DFT results

non-crystalline InGaZnO₄ formed by cooling at 3 kelvin per picosecond, In atom (neighbours O at 2.04, 2.06, 2.13, 2.17 and 2.27 Å; nearest metal Zn at 3.05 Å; 3.22 Å from the defect) at an O vacancy (charge +1; the missing O was bonded to 1 In and 2 Ga; nearest metals Ga at 1.8 Å, Ga at 2.0 Å, In at 2.5 Å, In at 3.2 Å and Ga at 3.7 Å) / LAK on r2SCAN geometries (remark: not checked against measurements; a learned potential made the glass; the isotropic part lacks core polarization; this form is never the stable one in HSE06) / isotropic hyperfine constant A_iso of ¹¹⁵In: -39.6 MHz / principal ¹¹⁵In hyperfine coupling constant of least magnitude: -37.8 MHz / ¹¹⁵In HFCC (intermediate-magnitude principal component): -38.7 MHz / A_max(¹¹⁵In) (hyperfine principal value of largest magnitude): -42.2 MHz
monoclinic (P21/c) HfO2 with Ce on 9.38% of the cation sites, stress-free, one quasi-random Hf29Ce3O64 cell / r2SCAN meta-GGA (remark: not checked against measurements) / E − E_Pca2_1: -38.1 meV per formula unit
Ge-H bond cleavage in Ge(SiH₃)F₂-H (SiGe cluster model) by aqueous HF₂⁻, 3 additional explicit water molecules, 1 M etchant, associative mechanism / ωB97M-V/SMD//B3LYP-D4 (remark: this method missed its lab check) / ΔE_el(separated reactants → reactant complex): -41.5 kJ/mol / ΔE_el (separated reactants → INT1 adduct): -53.5 kJ/mol / electronic energy of the second transition state relative to the separated reactants (Ge-F forms and 2 H transfers): -4.2 kJ/mol / relative electronic energy of the second intermediate (adduct, separated reactants set to zero): -6.4 kJ/mol / electronic energy of the third transition state relative to the separated reactants (Ge-H breaks and H transfer): 43.9 kJ/mol / E_el(product complex) − E_el(separated reactants): -68.7 kJ/mol
the reaction H2* → 2 H* on Co(0001) / harmonic transition-state theory on rev-vdW-DF2 (remark: this method missed its lab check on barriers; a stray imaginary mode, so a lower structure may lie near; it probably has a faster way to split; DFT didn't follow the whole path) / log10 of the forward rate constant in s⁻¹ at 200 °C: 11.4 / log10 of the forward rate constant in s⁻¹ at 300 °C: 12.0 / log10 of the forward rate constant in s⁻¹ at 400 °C: 12.4 / log10 k_b (s⁻¹ per site, unit coverages) at 300 °C: 5.8 / log10 of the reactive sticking coefficient at 300 °C: -0.3